Within DFT (PBEsol), tetragonal BiZrSc (space group I4/mmm) is found to have a V/N of 23 Å^3/atom.
Within PBEsol+D3(BJ), orthorhombic NbCs3Se2Te2 (space group Fmm2) is found to have a formation enthalpy of -0.9 eV/atom.
tetragonal Al3Ti2 (space group I4/mmm) was studied in EAM (force field) (remark: doubtful: it relaxed to a cell whose proportions differ from the given one's by over 8%), where its V/N equals 17 Å^3/atom.
Within DFT (PBEsol), Ru3Ni2Co2 (space group C2/m) is found to have a V/N of 12 Å^3/atom.
tetragonal CuIr3Zr2Si4 (space group P-4m2) (+2% biaxial strain parallel to (001)) was studied in DFT (PBEsol) (remark: doubtful), where its E_strain equals 4.235 meV/atom.
Within AM05, cubic Ga12Hf (space group Fm-3m) is found to have a density of states N(E) averaged over approximately E_F ± 0.4 eV of 0.405 states/eV per atom.
LaAu3Al2 (space group P6/mmm) was studied in DFT (r2SCAN), where its density of states N(E) averaged over approximately E_F ± 0.2 eV equals 0.474 states/eV per atom.
monoclinic C3H9ClSn (space group P21/m) (under an applied pressure of 4 GPa) was studied in HSE06+BSE, where its binding energy of the first direct exciton equals 1.252 eV, its energy of the first bright exciton equals 5.134 eV and its refractive index at 589 nm including excitonic effects equals 1.907.